DFT results

With DFT-r2SCAN, we obtain for an O atom (bonded to 1 In and 2 Ga; to 1 In and 1 Ga without the defect; 2.52 Å from the defect) at an O vacancy holding one H (charge -1; as H on metal; the missing O was bonded to 4 Ga; nearest metals Ga at 1.4 Å, Ga at 1.8 Å, Ga at 2.3 Å, Ga at 2.5 Å and Ga at 3.3 Å) in amorphous In-Ga oxide (In:Ga = 1:5) (remark: not checked against measurements; a learned potential made the glass; it may ionize in a larger cell; metals trap two of the electrons, and in HSE06 such forms are almost never as stable as charge +1; without the cell's charged background, about 0.2 eV higher per unit of positive charge; with the core hole its sign may differ) an initial-state O 1s binding-energy shift (relative to its element's mean in the defect-free film) of -0.24 eV and an initial-state O 1s binding-energy shift (relative to the same atom without the defect) of 0.20 eV.